Computed values

Crystal & Case & Theory & Remark & Photon energy of vertical emission on hole capture at charge -1, if radiative [eV] \\
\hline
monoclinic HfO₂ & B at an interstitial site, spin-polarized, total moment 1 μB at charge state 0 and 0 μB at charge state -1 & HISS & one charge is never the lowest (negative U); the host also self-traps holes; such values missed their lab check & 3.81 \\